DFT results

Formula	Space group	lab value	Method	Remark	Result
Mg4P2ClI	R-3m	-	PET-MAD-S 1.6 (machine-learned potential)	without LO-TO splitting	top zone-centre optical mode 346 1/cm
NbC	Immm	NbC (Fm-3m): Young's modulus = 580 GPa, Debye temperature = 742 K (from elastic constants, per gram-atom basis, average or preferred value); NbC (cubic, Fm-3m): shear modulus = 200 GPa (293 K); NbC (fcc, Fm-3m): Poisson's ratio = 0.21	PET-OMat-S (machine-learned potential)	-	G_Hill 150.5 GPa; E_VRH 383.9 GPa; Hill-averaged Poisson ratio 0.275; polycrystalline longitudinal elastic wave velocity vl 7.979 km s⁻¹; polycrystalline shear wave velocity 4.443 km s⁻¹; θD^el 654.0 K
W2Pt2AlCu	P21/m	-	r2SCAN	doubtful	longest W–neighbour distance in the first coordination sphere 2.968 Å
MgSn2P2	R-3m	-	PBEsol+SOC	doubtful: it includes the strain energy of another functional's geometry	enthalpy of formation -0.25 eV/atom